First-principles data

| Crystal | Symmetry | Case | Functional | Result |
|---|---|---|---|---|
| SnWS4 | P3m1 | - | rev-vdW-DF2 | density of states within about 0.2 eV of the Fermi level 0.230 states/eV per atom |
| CuNiCl4 | Cmmm | on the lattice of CuFeCl4 | revPBE | density of states within about 0.2 eV of the Fermi level 0.476 states/eV per atom; spin polarisation near the Fermi level 89.73 %; largest spin moment on one atom 1.223 μB |
| PtAg2H2 | Immm | - | DFT (PBEsol) | density of states within about 0.2 eV of the Fermi level 0.157 states/eV per atom |
| Ta2MoSi6 | I4/mmm | - | r2SCAN meta-GGA | density of states within about 0.2 eV of the Fermi level 0.211 states/eV per atom |